Calculated properties

When an inhibitor layer of methoxytrimethylsilane (bound by SiMe3(OMe) + H* → SiC3H9* + CH4O) on model SiOCH: methylated a-SiO₂, 2.8 Si-CH₃ nm⁻², 1.4 OH nm⁻² (lateral cell area: 1.45 nm²) is calculated with rev-vdW-DF2//r²SCAN+rVV10 (remark: r2SCAN+rVV10 missed its lab check on layers' densities and losses; another form might fill its gaps; one patch of a glass that a learned potential made; the slab may have a lower form; this layer may not form), the reaction energy per added molecule from 0 to 0.7 per nm² is -0.43 eV and the reaction energy per added molecule from 0.7 to 1.4 per nm² is 0.83 eV.
We ran PBEsol on rutile-type TiO₂ with 1 Sn substituted for Ti per 8 formula units (film orientation (110), coherent with SnO₂ substrate, space group Cm (No. 8), ideal rutile basis with a ≤ b, single domain, temperature 0 K, constant strain) (remark: the same calculation in r2SCAN+rVV10 missed its lab check; a very soft mode makes the permittivity uncertain normal to the film; the cell is polar, so this may be a frozen ferroelectric's response; undoped rutile TiO2 comes out much too soft) and found that its average total (electronic + ionic) dielectric constant is 100, its through-thickness static relative permittivity is 169, its static dielectric constant along a is 106, its static permittivity in the b direction is 106 and its static permittivity parallel to the c axis is 88.4.
When single In atom on freestanding pristine monolayer 1H-TaS₂ (transition state for permeation through the layer) is calculated with rev-vdW-DF2, the distance from the sheet's mid-plane is 1.91 Å, the net atomic charge of In from Bader analysis is 1.00 e, the μ_In (Hirshfeld) is 0.00 μB, the net spin moment is 0 μB, the d_min(In–S) is 2.34 Å and the d_min(In–Ta) is 3.02 Å.
We ran LAK on r²SCAN geometries on an O atom (bonded to 1 In and 3 Zn; 2.78 Å from the defect) at an O vacancy (charge 0; the missing O was bonded to 1 In and 3 Zn; nearest metals Zn at 1.4 Å, Zn at 1.8 Å, In at 2.0 Å, Zn at 2.5 Å and Zn at 3.1 Å) in amorphous indium-zinc oxide (1:3 In:Zn) (remark: such values missed their lab check; a learned potential made the glass; the structure isn't a minimum in HSE06) and found that its ¹⁷O quadrupole coupling C_Q (eQV_zz/h) is 1.89 MHz.